Calculated properties

Crystal  System  Theory  Remark  Core-level W 4f7/2 binding energy (from the Fermi level, calibrated to one measured line) [eV]  Core-level W 4f7/2 binding-energy shift (relative to the substrate's own line) [eV]  Initial-state part of the W 4f7/2 shift (relative to the substrate's own line) [eV]  Final-state (screening) part of the W 4f7/2 shift (relative to the substrate's own line) [eV]
bare W(110)  surface W atom (bonded to 10 W, and to 2 C of the adsorbate; 0.1 Å above the adsorbate-free surface's top heavy atom; one of 2 alike) beside intact adsorbed aniline, coverage 0.88 per nm²  r²SCAN ΔSCF on r²SCAN+rVV10 geometries  its lab check passed, but had no case like this  31.27  -0.12  -0.02  -0.10